Calculated properties

HSE06 run on Al5Sn (space group Cmmm) finished: volume = 18.1 Å^3/atom
BEEF-vdW run on PbV5 (space group No. 65) finished: calculated Eg = 0.00 eV
HSE06 run on Hf3CuN4 (space group No. 221) finished: B0 = 264 GPa
PBEsol run on Lu4Si3GeO14 (space group No. 6) finished: volume = 12.4 Å^3/atom
r²SCAN run on IrCsTe2 (space group No. 166), +2.25% uniaxial strain along [0001], other dimensions held finished: ⟨dNN⟩ = 2.991 Å, d_min(Ir–first shell) = 2.718 Å, longest Ir bond length in the first coordination shell = 2.718 Å
r²SCAN run on TiCu4Te4 (space group No. 121), at 4 GPa finished: unit-cell edge length a = 5.828 Å, lattice parameter c = 11.87 Å, calculated density = 6.694 g/cm³, ⟨dNN⟩ = 2.534 Å, d_min(Cu–first shell) = 2.513 Å, longest Cu bond length in the first coordination shell = 2.800 Å
r²SCAN run on ScAgTe2 (space group P-421m) finished: volume = 26.9 Å^3/atom
r²SCAN run on Cs2NaLiZn2Se4 (space group C222) finished: directional harmonic mean hole mass ⟨1/mh*⟩⁻¹ = 0.724 m₀
PBEsol run on Al4GaP2As3 (space group No. 119), -1.5% uniaxial strain along [110] (remark: without LO-TO splitting) finished: maximum zone-center phonon frequency (no LO-TO splitting) = 432 cm^-1
r²SCAN run on AlNi2W (space group No. 123) finished: calculated density = 11.04 g/cm³, ⟨dNN⟩ = 2.505 Å, unit-cell edge length a = 2.709 Å, lattice parameter c = 6.730 Å, mean distance between the aluminum site and the 12 closest atoms = 2.542 Å
r²SCAN run on Nb6WAl (space group Pm-3) finished: volume = 17.5 Å^3/atom
HSE06 run on Pb5C2Ge2Sn (space group No. 160) finished: calculated Eg = 0.00 eV
BLYP run on Ti6CSb2 (space group No. 189) (remark: doubtful: it includes the strain energy of another functional's geometry) finished: heat of formation = -0.36 eV per atom
optB88-vdW run on Sc2SiSe (space group P4/mmm) finished: average DOS within approximately ±0.2 eV of the Fermi level = 0.245 states/eV per atom, average band velocity magnitude at EF = 4.657 10⁵ m/s
PBEsol run on Ti2VSiC4 (space group No. 156), on the lattice of WTi2SiC4 finished: lowest optical phonon frequency at Γ (imaginary shown as negative) = 81.46 cm^-1
PBEsol run on HRhS2 (space group No. 31) finished: calculated Eg = 0.27 eV
MS1 run on RhTiLiGe (space group No. 216), on the lattice of LiHfRhGe finished: calculated min. direct gap = 1.659 eV
PBEsol run on Al2PtNi (space group No. 123) (remark: without LO-TO splitting) finished: maximum zone-center phonon frequency (no LO-TO splitting) = 344 cm^-1
r²SCAN run on Ba2CoIn (space group R3m) finished: average DOS within approximately ±0.2 eV of the Fermi level = 1.222 states/eV per atom, average band velocity magnitude at EF = 2.078 10⁵ m/s
PBEsol run on ordered FrCl0.25Br0.75 (space group No. 221) finished: B0 = 13 GPa
PBEsol run on Zn2CdMg2Se5 (space group No. 160) finished: CBM effective mass = 0.12 m₀
r2SCAN+SOC run on HfZr3Ga4 (space group Cm) finished: average DOS within approximately ±0.2 eV of the Fermi level = 0.529 states/eV per atom
EAM (force field) run on Al3PdZr2 (space group No. 166), +3% uniaxial strain along [1-100], other dimensions held (remark: doubtful: it relaxed to a cell whose proportions differ from the given one's by over 8%) finished: total energy per atom referenced to zero strain = 8.205 meV per atom, axial stress under uniaxial loading (tensile positive) = 4.572 GPa
PET-MAD-S 1.6 (machine-learned potential) run on HfBaP2 (space group No. 12) finished: max. Γ phonon freq. (computed cell) = 329.1 cm^-1